Computed values

| Crystal | Symmetry | Case | Theory | Remark | Result |
|---|---|---|---|---|---|
| ordered Cd0.25Zn0.25Hg0.5S0.25Te0.75 | Amm2 | (001) biaxial strain, ε = -1.6% | PET-OMat-S (machine-learned potential) | - | strain energy E_s 2.179 meV atom⁻¹; average in-plane normal stress (+ tensile, − compressive) -0.690 GPa |
| AlB4N5 | Imm2 | +2% biaxial strain in the (001) plane | PET-OMat-S+D3(BJ) (machine-learned potential) | - | strain energy E_s 10.18 meV atom⁻¹; average in-plane normal stress (+ tensile, − compressive) 11.94 GPa |
| PoGa2S4 | I4/m | +3.6% biaxial strain in the (001) plane | r²SCAN+rVV10 | - | strain energy E_s 8.173 meV atom⁻¹; average in-plane normal stress (+ tensile, − compressive) 1.393 GPa |
| Mg2PbSiSb4 | I-4 | (001) biaxial strain, ε = +0.8% | PET-MAD-S 1.6+D3(BJ) (machine-learned potential) | - | strain energy E_s 0.637 meV atom⁻¹; average in-plane normal stress (+ tensile, − compressive) 0.388 GPa |
| BaBi2Al2O7 | R32 | +1.5% biaxial strain in the (0001) plane | MACE-MPA-0 (machine-learned potential) | - | strain energy E_s 3.297 meV atom⁻¹; average in-plane normal stress (+ tensile, − compressive) 1.875 GPa |
| CaPbHf2O6 | Imm2 | (100) biaxial strain, ε = +1% | DFT-PBEsol | - | strain energy E_s 2.666 meV atom⁻¹; average in-plane normal stress (+ tensile, − compressive) 3.177 GPa |
| ordered Mg0.5Zn0.5O | Pmmn | biaxially strained by +3% in the (100) plane, cell otherwise fixed | DFT-PBEsol | - | strain energy E_s 19.99 meV atom⁻¹; average in-plane normal stress (+ tensile, − compressive) 10.85 GPa |
| ordered Cd0.4Zn0.6Se0.6Te0.4 | R3m | (11-20) biaxial strain, ε = -0.5% | DFT-PBEsol | - | strain energy E_s 0.372 meV atom⁻¹; average in-plane normal stress (+ tensile, − compressive) -0.453 GPa |
| AlB2-type tantalum diboride | P6/mmm | uniaxial [11-20] strain of -1% | PET-MAD-S 1.6 (machine-learned potential) | - | strain energy E_s 1.291 meV atom⁻¹; tension-positive uniaxial stress -4.484 GPa |
| ordered Hf0.5Zr0.5GeO4 | I-4m2 | biaxially strained by +1.6% in the (100) plane, cell otherwise fixed | DFT-r2SCAN | - | strain energy E_s 10.09 meV atom⁻¹; average in-plane normal stress (+ tensile, − compressive) 8.308 GPa |
| H3SBr | R3m | uniaxial [1-100] strain of +3% | PBEsol+D4 | - | strain energy E_s 0.931 meV atom⁻¹; tension-positive uniaxial stress 0.721 GPa |
| cubic zinc dioxide | - | biaxially strained by +1% in the (110) plane, cell otherwise fixed | r²SCAN+D4 | - | strain energy E_s 2.238 meV atom⁻¹; average in-plane normal stress (+ tensile, − compressive) 3.664 GPa |
| AuSn2 | R-3m | strained +1.5% in shear between [11-20] and [0001] | DFT-HSE06 | doubtful | strain energy E_s 0.272 meV atom⁻¹; τ 0.248 GPa |
| Cs2RbTlCl4 | I4/mmm | uniaxial [001] strain of +1% | PET-OMAD-S (machine-learned potential) | - | strain energy E_s 0.395 meV atom⁻¹; tension-positive uniaxial stress 0.335 GPa |
| SrAuIn2Ge | I4mm | uniaxial [110] strain of +0.5% | PET-OMat-S (machine-learned potential) | - | strain energy E_s 0.145 meV atom⁻¹; tension-positive uniaxial stress 0.335 GPa |
| Li3PTeSe3 | Cm | biaxially strained by +1.5% in the (100) plane, cell otherwise fixed | BLYP | - | strain energy E_s 1.758 meV atom⁻¹; average in-plane normal stress (+ tensile, − compressive) 0.752 GPa |